First-principles data

formula  space group  system  functional  remark  result
orthorhombic AlB3As4  Imm2, No. 44  -  PBE+D3(BJ)  doubtful: the gap is so narrow that the bands may be crossed or inverted  theoretical minimum direct band gap 0.587 eV
Pb3ZrHf2O9  P4/mmm  -  PBEsol  doubtful  harmonic average of the effective mass of holes over crystal directions 1.651 m_0
tetragonal YSc2N3  I4/mmm, No. 139  +0.8% biaxial strain in the (001) plane  rev-vdW-DF2  without LO-TO splitting  highest-frequency Γ mode without LO–TO splitting 583 1/cm
tetragonal La2SbF2Cl  P4mm, No. 99  on the lattice of La2AsF2Cl  PET-MAD-S 1.6 (machine-learned potential)  -  bulk modulus B_0 96 GPa
triclinic boron orthophosphate  P1, No. 1  -  LDA  doubtful: it includes the strain energy of another functional's geometry  energy relative to the P3121 ordering 104.3 meV per atom
In6GaAlN8  Pm  -  GFN1-xTB (tight binding)  -  frequency of the lowest Γ-point optical mode (negative values denote imaginary frequencies) 48.06 1/cm
Pb8C7Ge  P3m1  -  rev-vdW-DF2  -  crystallographic density D_x 9.230 g/cm^3; average nearest-neighbor distance ⟨d_NN⟩ 2.337 Å; unit-cell parameter a 3.813 Å; c lattice constant 25.93 Å; average Pb-site bond length (first coordination sphere) 2.324 Å
trigonal SnReSe4  P3m1, No. 156  at 1 GPa  LDA  -  total magnetic moment per atom 0.12 μB per atom
YLuAl2O6  P-3m1  -  AM05  -  theoretical minimum direct band gap 3.822 eV
β-lithium metatitanate  -  +2% biaxial strain in the (100) plane, other dimensions held  PBE  -  E_strained − E_unstrained 4.695 meV per atom; direction-averaged in-plane stress σ_ip (positive for tension) 4.439 GPa
SnSi4  Cm  +1% biaxial strain in the (010) plane  GLLB-SC  -  CBM effective mass 0.26 m_0
rhombohedral ordered In0.8Al0.2Sb  R3m, No. 160  -  optB88-vdW  -  cell volume per atom 35.5 Å³/atom